DFT results

Formula & Theory & Remark & Energy of the most strongly bound site measured from the adatom state on the pristine sheet [eV] & Relative energy of the pass-through transition state (zero: adatom on pristine sheet) [eV] \\
\hline
single Re atom on free-standing ML 1H-MoS2 with a pair of nearest-neighbour vacant S columns & HSE06+rVV10 on r2SCAN+rVV10 geometries & the same calculation in r2SCAN+rVV10 missed its lab check & -4.56 & -2.69 \\